Crystal	Space group	Method	Remark	Highest zone-center phonon [cm-1]
Ga2LuAlO6	R3	SevenNet-0 (machine-learned potential)	without LO-TO splitting	661
TaNbN2	Pmm2	PET-OMat-S (machine-learned potential)	without LO-TO splitting	569